At the HSE12s level, ScInAl2N4 (Cm) shows an elastic Debye temperature of 800.7 K. At the PBEsol level, CdZn3SeS2Te (Cm) (remark: doubtful) shows a hole mass (harmonic mean over directions) of 0.256 m_e. According to r2SCAN, BaLaPt2Zn2 (P-3m1) has a formation energy of -0.86 eV per atom. At the AM05 level, SrRhGeSi2 (I4mm) shows a volume of 18.4 Å³ per atom. According to LDA, Hf3ZrBi2P2 (P3m1) has a density of states within about 0.2 eV of the Fermi level of 0.260 states/eV per atom. At the r2SCAN level, Au2Al2S2TeSe (P1) shows a volume of 24.7 Å³ per atom. According to PBEsol, Mg3CdS3Se (Cm) has a volume of 23.9 Å³ per atom. At the r2SCAN level, Hg2Tl4Cl3F (C222) shows a hole mass (harmonic mean over directions) of 1.797 m_e and a highest zone-centre vibration of the computed cell of 196.5 cm⁻¹. According to PET-OMat-S (machine-learned potential), TiSi5C6 (P3m1) has an elastic constant C44 of 68.92 GPa and a Poisson's ratio (Hill average) of 0.245. According to r2SCAN, Ti3Fe2Ni (P4/mmm) has a density of states within about 0.4 eV of the Fermi level of 0.792 states/eV per atom and a highest zone-centre vibration of the computed cell of 336.8 cm⁻¹. At the PBEsol level, BaSr3Zn2 (P4mm) (+1% uniaxial deformation along [001]) shows a computed band gap of 0.00 eV. According to PBE0, In3GaAlSb5 (Cm) has a computed band gap of 1.24 eV. At the PBEsol level, BiAsO4 (I41/a) shows a lattice constant a of 5.107 Å, a lattice constant c of 11.65 Å, a density of 7.608 g/cm³ and a mean distance to the nearest neighbour of 1.839 Å. Experimentally, it has a = 5.08, c = 11.7 Å (tetragonal) and a density of 7.64 g/cm³ (tetrarooseveltite, scheelite type, from X-ray cell). At the LDA level, CaTiPd2 (P4/mmm) (on the lattice of CaTiNi2) (remark: doubtful) shows a mean Fermi velocity of 2.830 10⁵ m/s. At the HISS level, BaThF6 (Fm-3m) shows a computed smallest direct gap of 9.248 eV. At the HSE06 level, VPt2Ni2 (C2/m) shows a density of states within about 0.2 eV of the Fermi level of 0.693 states/eV per atom. At the r2SCAN level, MgCd3SeTe3 (R3m) ([11-20]–[0001] shear strain: +3.6%) shows an energy relative to the unstrained cell of 1.670 meV/atom and a shear stress of 0.450 GPa. According to MS0, IrRu7 (Fm-3m) (constrained to the IrPt7 lattice) has a density of states within about 0.2 eV of the Fermi level of 1.100 states/eV per atom. According to HSE06, SnMoTe4 (Cm) has a density of states within about 0.2 eV of the Fermi level of 0.409 states/eV per atom. At the PET-OMAD-S (machine-learned potential) level, In3Ga2Al2P7 (I-4m2) shows a formation energy of -0.35 eV per atom. According to LDA, LiHfRhSi (F-43m) has a formation energy of -0.82 eV per atom. At the r2SCAN level, Sc2SeS (P6_3/mmc) shows a resistivity at 300 K of 43.2 μΩ cm. According to TPSS, RbNaCdTe2 (I-4m2) has a volume of 36.1 Å³ per atom. According to PBEsol, Zr2MoIn (P4/mmm) has a bulk modulus of 127 GPa. At the HSE06 level, Li5H4F (R-3m) (remark: without LO-TO splitting) shows a highest zone-center phonon frequency of 1148 cm⁻¹. According to AK13, CaMg2S3 (P-3m1) has a mean electron effective mass of 0.66 electron masses. At the vdW-DF3-opt1 level, L12 TiIr3 (Pm-3m) (+2% biaxial strain in the (111) plane) shows a computed band gap of 0.00 eV. According to PBEsol, Ga3Al2N2As3 (I-4m2) (constrained to the Ga3Al2N2P3 lattice) has a density of states within about 0.2 eV of the Fermi level of 0.113 states/eV per atom. At the optB88-vdW level, PbHgSeTe (P-6m2) shows a volume of 40.3 Å³ per atom. At the PBEsol level, Y3PS2 (P-3m1) shows an elastic constant C33 of 147.2 GPa, an elastic constant C44 of 84.11 GPa, a Drude plasma energy (mean over directions) of 5.639 eV, a Drude plasma energy (in the basal plane) of 5.718 eV, a Drude plasma energy (along c) of 5.477 eV and a resistivity times mean free path, ρλ (mean over directions) of 13.40 10⁻¹⁶ Ω m². According to r2SCAN-L, rock-salt InSe (Fm-3m) (+3% uniaxial strain along [001]) has a volume of 25.8 Å³ per atom. According to r2SCAN-L, Pb2IrO3 (Immm) has a volume of 16.1 Å³ per atom.